Computed values

CH₂C(CH)N(ads) → CH₂CCH(ads) + N(ads) on NiSi(010) (Ni/Si termination, b < a < c) by RPBE//rev-vdW-DF2 => energy barrier for the surface reaction from the adsorbed initial state 1.33 eV
CHC(O)CHCC(C)CC* dissociation to CCC(C)CCHC(C)O* + H* at the (101̄1) surface of ruthenium by r²SCAN+rVV10//rev-vdW-DF2 (remark: the same calculation in rev-vdW-DF2 missed its lab check) => energy barrier for the surface reaction from the adsorbed initial state 0.71 eV
the reaction Rh(acac)3* → Rh(CH3C(O)CHC(CH2)O)(acac)2* + H* on Rh(111) precovered with 1.3 acac per nm², 1.57 nm² cell, acac: acetylacetonate by r²SCAN+rVV10//rev-vdW-DF2 (remark: the same calculation in rev-vdW-DF2 missed its lab check on clean surfaces' barriers; the slab's lower magnetic state isn't used) => energy barrier for the surface reaction from the adsorbed initial state 0.32 eV, ΔΔE_TS (covered − clean, each vs. gas phase) 0.68 eV
reaction Mo(C6H6)* → Mo(cyclo[CCHCHCHCHCH])* + H* on Mo(321) by r²SCAN+rVV10//rev-vdW-DF2 (remark: the same calculation in rev-vdW-DF2 missed its lab check; the barrier may be far too high, as the path may not begin at the reactant's lowest pose) => energy barrier for the surface reaction from the adsorbed initial state 1.04 eV
dissociation step *cyclo[C(CH₂CH₃)(SiI₂)CHCHCHCH] → *C5H4Et + *SiI₂ on IrSi(011) (Si-terminated, axes b < a < c) by optB88-vdW//rev-vdW-DF2 (remark: the same calculation in rev-vdW-DF2 missed its lab check; a lower path, on which other bonds change too, may exist) => energy barrier for the surface reaction from the adsorbed initial state 1.00 eV
the reaction CH3Cl* → CH3* + Cl* on Si-terminated tetragonal WSi2(112) by r²SCAN+rVV10//rev-vdW-DF2 (remark: the same calculation in rev-vdW-DF2 missed its lab check) => energy barrier for the surface reaction from the adsorbed initial state 0.68 eV, energy of the activated complex relative to the reactant in the gas phase 0.27 eV
dissociation of adsorbed CH₂NH into adsorbed CH₂N and adsorbed H on the Si-terminated (021) surface of C49-TiSi₂ (indexed with a < c < b) by optB88-vdW//rev-vdW-DF2 (remark: the same calculation in rev-vdW-DF2 missed its lab check; the surface itself rearranges) => energy barrier for the surface reaction from the adsorbed initial state 0.95 eV
bond-breaking step that turns adsorbed CHCHCHC into adsorbed CHCHCC plus hydrogen adatom on Al/Ir-terminated IrAl(110) by RPBE//rev-vdW-DF2 => energy barrier for the surface reaction from the adsorbed initial state 1.33 eV
reaction Al(N(CH3)2)(CH3)* → Al(N(CH3)2)* + CH3* on Al-terminated γ-TiAl(110) by r²SCAN+rVV10//rev-vdW-DF2 (remark: the same calculation in rev-vdW-DF2 missed its lab check; only an estimate, as no saddle converged; the slab's lower magnetic state isn't used) => energy barrier for the surface reaction from the adsorbed initial state 1.04 eV
reaction Hf(CH3NCH2)(N(CH3)2)* → Hf(N(CH3)2)* + CH3NCH2* on Hf/N-terminated HfN(100) by optB88-vdW//rev-vdW-DF2 (remark: the same calculation in rev-vdW-DF2 missed its lab check; the program warned about an electronic state; the saddle has no imaginary mode on a rigid slab) => energy barrier for the surface reaction from the adsorbed initial state 1.66 eV
dissociation of adsorbed Ta(CH₃O)N into adsorbed Ta(CH₃O) and adsorbed N on the N-terminated (101̄1) surface of ε-TaN by RPBE//rev-vdW-DF2 (remark: the saddle has no imaginary mode on a rigid slab) => energy barrier for the surface reaction from the adsorbed initial state 1.27 eV
the reaction cyclo[CCCHCHCH]* → cyclo[CCCCHCH]* + H* on Sc/Si-terminated ScSi(010) (axes c < a < b) by optB88-vdW//rev-vdW-DF2 (remark: the same calculation in rev-vdW-DF2 missed its lab check; the barrier may be too low, as DFT didn't follow the whole path) => energy barrier for the surface reaction from the adsorbed initial state 1.38 eV
reaction Co(acac)2* → Co(CH3C(O)CHC(CH2)O)(acac)* + H* on Si-terminated CoSi2(111), acac: acetylacetonate by RPBE//rev-vdW-DF2 (remark: the reactant is unbound in this method, so this means little) => energy barrier for the surface reaction from the adsorbed initial state 0.36 eV
the reaction Al(N(CH3)2)F* → AlF* + N(CH3)2* on Al/Ni-terminated NiAl(110) by optB88-vdW//rev-vdW-DF2 (remark: the same calculation in rev-vdW-DF2 missed its lab check) => energy barrier for the surface reaction from the adsorbed initial state 1.10 eV
the reaction W(C2H5)F2* → W(C2H5)F* + F* on W(110) by RPBE//rev-vdW-DF2 => energy barrier for the surface reaction from the adsorbed initial state 0.28 eV
H transfer from adsorbed CH₂CH to the Mo/Si-terminated tetragonal MoSi₂(110) surface to give CH₂C* and H* by rev-vdW-DF2 (remark: this method missed its lab check) => energy barrier for the surface reaction from the adsorbed initial state 0.53 eV